Calculated properties

reaction CoCp2* → Co(Cp)* + (Cp)* on Co/Si-terminated CoSi(100) precovered with 10.2 H per nm², slab cell with a surface area of 1.56 nm² / harmonic transition-state theory on RPBE//rev-vdW-DF2 (remark: includes a transfer of charge that depends on the cell, and is probably overstated; a lower path may have been missed; DFT didn't follow the whole path; may be too fast, as any rise to the separated fragments isn't counted) / 200 °C forward rate constant, log10(k/s⁻¹): -5.7 / 300 °C forward rate constant, log10(k/s⁻¹): -2.5 / 400 °C forward rate constant, log10(k/s⁻¹): -0.3
H-free amorphous silicon oxycarbide (9% C) with one extra Rh atom, +1 charge state, Fermi level at the middle of the gap, averaged over supercells using the most stable site in each / DD-PBE0 on r2SCAN geometries (remark: not checked against measurements; the glass is a bond-switching model; this method may prefer other sites) / solution energy relative to a free rhodium atom: -1.39 eV
ZnF2(110) facet, ligand transfer F* + SnCl4 → Cl* + SnFCl3, which hands Cl to a top Zn atom (originally bonded to 5 F), 1.65 nm² slab cell / r2SCAN+rVV10 (remark: the product has a lower form) / zero-point vibrational energy correction to the overall reaction energy, separated reactants to separated products: 0.00 eV
α-Al2O3 [R-3c], magnesium–magnesium defect pair (MgAl–MgAl), charge 0, spin 1, about Ci symmetry, nucleus: O with 4 Al at 1.85 to 2.00 Å, 2.62 Å from the atom with the most spin, mean of 2 alike / r2SCAN on HSE06 geometries (remark: in a test radical the isotropic part was over 25% off the all-electron value) / ¹⁷O isotropic hyperfine coupling constant: -1.27 MHz / anisotropic part b of the ¹⁷O hyperfine interaction (A∥ = a_iso + 2b): -2.87 MHz
[1-10]-axis Σ11 (113) symmetric tilt CSL boundary with nickel solute atoms in body-centred cubic molybdenum, solute coverage 1.01 atoms/nm² / r2SCAN (remark: this method missed its lab check) / minimum segregation energy over all sites, relative to the most stable bulk Mo site (negative if bound): -1.53 eV
hydroxylated monoclinic HfO2 (001) facet with 7.6 μ-OH groups per nm², surface O atom (bonded to 2 Hf, and to Hf of the adsorbate; 0.1 Å below the adsorbate-free surface's top heavy atom) beside the adsorbed product of the step O-H* + (O)2HfCl2* → (O)3HfCl* + HCl (earlier: HfCl4 binds at O-H and loses Cl as HCl, then the grafted group loses Cl as HCl to another O-H), surface coverage 0.95 nm⁻² / r2SCAN on r2SCAN+rVV10 geometries (remark: the product may have lower forms) / Q_Bader of O (ground state): -1.28 e / Bader charge on O in the core-hole state, including the charge of the hole: -0.78 e
La2Hf2O7 with an amorphous structure, reaction La-O + NH3 → La-NH2 + H-O of one molecule with one La-O bond, for one 2.43 Å bond chosen for a low-energy transition state, attacked La bonded to 5 O, leaving O bonded to 1 Hf and 2 La at 118° and 129° to that bond / transition-state theory on r2SCAN+rVV10 (remark: not checked against measurements; a learned potential made the glass; other bonds change too; the search is unsure in glasses with a metal; the attacked bond doesn't fully break; no tunnelling or back reaction) / log10(k/s⁻¹) at 400 °C, with the molecule already next to the bond: 12.0 / reaction rate per bond at 400 °C in equilibrium with a gas reservoir at 1 bar (log10 of the value in s⁻¹): 3.7 / log10(k/s⁻¹) at 900 °C, with the molecule already next to the bond: 12.5 / reaction rate per bond at 900 °C in equilibrium with a gas reservoir at 1 bar (log10 of the value in s⁻¹): 4.3
a-In–Ga–Zn–O with cation ratio In:Ga:Zn = 5:1:3, O atom (bonded to 3 In and 1 Zn; 1.85 Å from the defect) at an O vacancy (charge +2; the missing O was bonded to 2 In and 2 Zn; nearest metals In at 2.1 Å, Zn at 2.4 Å, In at 2.5 Å, Zn at 2.7 Å and Zn at 2.9 Å) / r2SCAN (remark: such values missed their lab check; a learned potential made the glass; includes a lasting rearrangement of the glass) / ¹⁷O C_Q: 2.62 MHz / η_Q: 0.80
V_O–NH complex near the a-HfO2/monolayer WS2 interface, a-HfO2 side of interface 1, d = 1.1 Å / HISS (remark: one site in one model; shallow levels aren't counted; the passivant doesn't stay bonded at the defect) / ground-state charge for an electron chemical potential at the VBM of monolayer WS2: 2 e / energetically most favourable defect charge with the Fermi level at the CB edge of a single WS2 layer: 0.00 e
bare tetragonal SrTiO3(001), SrO-ended, recoil ejection of Sr from the surface, kick along the outward normal to the Sr atom, which has 8 Sr-O bonds to the surface and lies 0.19 Å below the highest atom, 1.21 nm² cell at 0 K, one trajectory after a recoil of 11.77 eV / r2SCAN molecular dynamics / magnetisation integrated within the Sr's atomic spheres at t = 10.14 fs: 0.00 μ_B / magnetisation integrated within the Sr's atomic spheres at t = 21.35 fs: 0.00 μ_B / magnetisation integrated within the Sr's atomic spheres at t = 33.5 fs: 0.00 μ_B / magnetisation integrated within the Sr's atomic spheres at t = 44.71 fs: 0.00 μ_B / magnetisation integrated within the Sr's atomic spheres at t = 60.47 fs: 0.00 μ_B / magnetisation integrated within the Sr's atomic spheres at t = 78.47 fs: 0.00 μ_B
α-cristobalite SiO2(101) slab bearing 4.9 single silanols (≡Si-OH) per square nanometer of surface, band of the antisymmetric deformation of CH3 bonded to O (2 modes per cell) at the reacting site after the step O-H* + Hf(MeCp)2Me(OMe) → O-Hf(MeCp)Me(OMe)* + MeCpH, 1.6 nm² per periodic cell / PBEsol (remark: not checked against measurements; the product may have lower forms; rough, from few k-points) / IR intensity per cell summed over both in-plane directions: 10 km/mol
gaseous SnHMe3, name: hydridotrimethyltin / binary-encounter-Bethe (BEB) theory on G0W0 levels//ωB97X-D3(BJ) (remark: not checked against measurements) / electron-impact TICS at 100 eV: 13.7 Å² / electron-impact TICS at 200 eV: 10.4 Å² / electron-impact TICS at 500 eV: 5.91 Å² / electron-impact TICS at 1000 eV: 3.53 Å²